At the r²SCAN+U level, monoclinic W8HgCu7O32 (C2, #5) shows a shear modulus G of 33 GPa and an E-modulus of 91 GPa.